PET-MAD-S 1.6 (machine-learned potential) predicts that AsNaSn in P6₃mc, no. 186 has a mean atomic volume of 27 Å3/atom.
r2SCAN+D3(BJ) gives BiPS₆Sn in R3, no. 146 (biaxially strained by +3% in the (0001) plane, cell otherwise fixed) a calculated bandgap energy of 0.8 eV.